Computed values

## amorphous Si3N4 with 4.3 NH2 and 4.3 NH per nm², surface Si atom (bonded to 3 N, and to N of the adsorbate; 1.3 Å below the adsorbate-free surface's top heavy atom) beside intact adsorbed Ti(NMe2)4, coverage 0.86 per nm²
r2SCAN+rVV10 results
remark: one small patch, and a learned potential made the glass; the surface is metastable, as it has a lower form; partly dissociated, with a bond stretched by over 18%; a bond of the surface opens
shortest Si–N bond length: 1.71 Å
longest Si–N bond length: 1.75 Å
length of the Si-N bond to the adsorbed species: 1.83 Å

## Ru(0001)-(1×1)-H with H in all fcc hollows, Si atom (in C6H19N2Si, which has no bond to the surface; bonded to 2 N and 2 C) of reacted SiMe2(NMe2)2 (turned into C6H19N2Si (with H from the slab, with no bond to the surface)), at a coverage of 0.99/nm²
r2SCAN+rVV10 results
remark: other products may be lower
shortest Si–N bond length: 1.69 Å
longest Si–N bond length: 1.89 Å
shortest Si–C bond length: 1.84 Å
longest Si–C bond length: 1.87 Å
z coordinate relative to the highest non-hydrogen atom of the slab without adsorbate: 4.6 Å